DFT results

| formula | system | functional | remark | frozen-atom removal energy (to take neutral H far away with every atom frozen) [eV] |
|---|---|---|---|---|
| hydroxylated monoclinic HfO2(001), with 7.6 bridging OH per nm² | recoil ejection of H from the surface, kick along the outward normal to the H atom, which has 1 H-O bond to the surface and is outermost, 1.06 nm² cell at 0 K | HSE06 on r²SCAN geometries | not checked against measurements | 5.18 |